Simulation summary

We ran PET-OMat-S (machine-learned potential) on TaVMoC2 (space group R3m) (+4.5% uniaxial strain along [1-100]) and found that its E_strained − E_unstrained is 23.58 meV per atom and its stress along the uniaxial loading direction (positive for tension) is 14.28 GPa.
When ordered Mg₀.₅Zn₀.₅O (space group #164) (-1.2% uniaxial strain along [11-20]) is calculated with PET-MAD-S 1.6 (machine-learned potential), the E_strained − E_unstrained is 1.130 meV per atom and the stress along the uniaxial loading direction (positive for tension) is -3.242 GPa.